| crystal | symmetry | theory | remark | formation energy [eV atom⁻¹] |
|---|---|---|---|---|
| Zr2CrMn2Fe | C2/m | r2SCAN+rVV10 | doubtful: it includes the strain energy of another functional's geometry | -0.1 |
| Ba2ZrPbO6 | Fm-3m | SevenNet-l3i5 (machine-learned potential) | - | -2.5 |
| MgAg2ZrSe4 | I-42m | MACE-MPA-0 (machine-learned potential) | - | -0.7 |
| Sr2ScO3H | I4mm | r2SCAN+D3(BJ) | doubtful: it includes the strain energy of another functional's geometry | -2.9 |
| InGa7As8 | R3m | DFT (LDA) | doubtful: it includes the strain energy of another functional's geometry | -0.3 |
| CoInO4 | P2_1/c | rMS-RPBEl | doubtful: it includes the strain energy of another functional's geometry | -0.8 |
| GdZnAsO | R-3m | hybrid DFT (HSE06) | doubtful: it includes the strain energy of another functional's geometry | -1.9 |
| In4P2BiSb | P-4m2 | DFT (r2SCAN) | - | -0.2 |
| Mn2RuAl2Ga | I4mm | optB88-vdW | doubtful: it includes the strain energy of another functional's geometry | -0.3 |
| Mo4Si3Ge | C2/m | DFT-PBEsol | doubtful: it relaxed to a cell whose proportions differ from the given one's by over 8% | -0.2 |
| Rb2MgGeTe4 | I-42m | TM | - | -0.8 |
| MoSbAs | C2/m | DFT-PBEsol | - | -0.1 |